DFT results

| Compound | Space group | Case | Functional | Mean separation ⟨d⟩ between germanium and its 5 closest neighbors [Å] |
|---|---|---|---|---|
| CaCoAuSiGe | #44 | 3 + 3 superlattice | DFT (PBEsol) | 2.478 |